Calculated properties

| Crystal | Symmetry | System | Method | Calculated band-gap energy [eV] |
|---|---|---|---|---|
| TbNi₂Si₂ | I4/mmm, tetragonal | - | HSE | 0.00 |
| MgCdSSe(1 1 0) surface | P4/mmm, tetragonal | 8.2 Å film | HISS | 1.07 |
| Sc4PtNi3 | R-3m | (11-20) surface, 6.7 Å film | GGA-PBEsol | 0.00 |
| MnCo₂Zn | Fm-3m, cubic | - | WC | 0.00 |